First-principles data

transition-state theory on rev-vdW-DF2//r²SCAN+rVV10 (no better than guessing on published processes) predicts that the initial uptake of Hf(NO3)4 after the inhibitor (dimethylamino)trimethylsilane (100 Pa; a layer with a one-molecule gap in each cell wherever it stays) on bare W(110) surface relative to amorphous SiO$_2$ with 4.1 OH nm⁻² (precursor gas at 10 Pa) (remark: this method missed its lab check on sticking probabilities; first steps on ideal surfaces, not a film's selectivity; one patch of a glass that a learned potential made; the slab has a lower form; this approach missed its lab check on selectivity; uptake on SiO2 may be too high; uptake on W(110) may be too high) has an orders of magnitude by which uptake on W(110) is faster than on SiO$_2$ at 150 °C of 4.7 and an orders of magnitude by which uptake on W(110) is faster than on SiO$_2$ at 250 °C of 4.1.